First-principles data

compound	symmetry	system	functional	result	experiment
inverse spinel O₄SnZn₂	Imma, no. 74	-	r²SCAN+rVV10	mass per unit volume 6.48 g/cm3; E_hull (compound itself excluded from the hull) 14 meV atom⁻¹; cohesive energy Ec 4.38 eV per atom	O4SnZn2 (spinel, Fd-3m): density 6.393 g/cm³ (X-ray density)
BaCu₈F₃₂Sr₇	I422, no. 97	-	r²SCAN+U	mean atomic volume 14 A^3/atom	-
AgPS	Pnma, no. 62	-	HSE06	computed min. direct gap 1.08 eV; computed band gap in the presence of spin-orbit coupling 0.87 eV	-
O₁₂Ti₃W₂	Pbcn, no. 60	point defect Rbᵢ	the study of a defect (r²SCAN, against HSE06's band edges, with one trapped carrier's self-interaction removed)	defect formation energy at mid-gap under the most favorable growth conditions 0.36 eV; ΔEf of the interstitial (EF at mid-gap, μ of the pure element) -3.09 eV	-
InSb3Se6	P21/m	-	r²SCAN+rVV10	ΔHf -0.4 eV per atom	-
NbSi	Cmcm, no. 63	-	PBEsol	mass per unit volume 6.64 g/cm3; density of states at the Fermi energy 0.56 per eV per atom	-
Ag₇Hf₄NaO₃₂P₈	P1, no. 1	-	r²SCANh	magnetic moment 0.0 Bohr magnetons per atom	-
In5SnSb3Te	C2221	(111) surface	r²SCAN+rVV10	γ_surf 0.6 J/m2	-
SbSe₃Y	P2₁/m, no. 11	-	r²SCAN+D4	surface V_Se formation energy 2.40 eV	-
CuTi₃	P4/mmm, no. 123	-	r2SCAN	ΔHf -0.1 eV per atom	-
CdO₄U	Cmmm, no. 65	-	r2SCAN	modulus of rigidity 44 GPa; Young's modulus of elasticity 120 GPa	-
In₅Mg₃	I4/mmm, no. 139	-	r2SCAN	modulus of rigidity 15 GPa; Young's modulus of elasticity 42 GPa	-
Sc3Rh2In3	Cmcm	-	r2SCAN	ΔHf -0.6 eV per atom	-
spinel GeNi₂O₄	-	-	r2SCAN	largest site-resolved magnetic moment 1.65 μ_B; magnetization 0.00 T; ferromagnetic stabilization energy relative to the lowest competing magnetic order -5 meV per magnetic atom	ordered moment 2.2 μB (cubic, for Ni, 4.2 K)
Ge₂Ni₂Th	I4/mmm, no. 139	-	r2SCAN	magnetic moment 0.0 Bohr magnetons per atom	-
Cu₂HgS₂Se₂Sn	C2, no. 5	-	HSE06+D3	computed min. direct gap 0.66 eV; computed band gap in the presence of spin-orbit coupling 0.64 eV; mass per unit volume 6.27 g/cm3; E_hull (compound itself excluded from the hull) 3 meV atom⁻¹	-